At the r²SCAN+rVV10 with HSE06 band edges level, a Li_Zn center in tetragonal CdSe4Zn3 in No. 115 (site 2f at 0.5 0.5 0.26, in the growth that favours it most) shows a formation energy with Fermi level at valence band top (charge +1) of 1.40 eV, a formation energy with Fermi level at valence band top (charge 0) of 1.01 eV and a formation energy with Fermi level at valence band top (charge -1) of 1.11 eV.
At the r²SCAN with HSE06 band edges level, F on S's site in Cu4CdZnSn2S8 in P-42m (site 4n at 0.26 0.26 0.14, in the growth that favours it most) shows a formation energy with Fermi level at valence band top (charge +1) of 0.46 eV and a formation energy with Fermi level at valence band top (charge -1) of 1.99 eV.
At the HSE06 level, an Al_Zn center in orthorhombic Mg3O4Zn in No. 47 shows a transition level above valence band (+1/0) of 4.85 eV and a transition level below conduction band (+1/0) of 0.03 eV.
According to HSE06, a nearest-neighbor Zn_Sn–Zn_Sn pair in rutile O2Sn has a net spin moment (charge -3) of 1 μB.
At the r²SCAN+rVV10 with HSE06 band edges level, a F_Te center in monoclinic AgInTe3Zn in No. 8 (site 2a at 0.49 0 0.25) shows a transition level above valence band (+1/-1) of 0.52 eV and a transition level below conduction band (+1/-1) of 0.50 eV.
According to r²SCAN+U, the (10-11) surface of CaMgMnF6 in P-31c (ending in F over Mg (out of MgF) and F, from the bulk band edges) has an electron affinity of 1.82 eV.
According to r²SCAN, a neutral V_N center in NiAs-type MoN in No. 194 (N-rich) (remark: Another defect let the crystal relax to a form that is 27 meV per atom lower, so the crystal is unstable at 0 K, and these numbers are for the undistorted form) has a formation energy of 1.68 eV.
According to r²SCAN, the (1 0 0) surface plane of tetragonal GeNiPd in No. 129 (top layer GeNiPd, then GeNiPd) has a surface energy of 1.65 J/m².